Calculations on Pt3YB (#99) with DFT-r2SCAN yield a total magnetic moment per atom of 0.00 μB/atom.
Calculations on Be4YCsN4 (#125) with r²SCAN+rVV10 yield a total magnetic moment per atom of 0.00 μB/atom.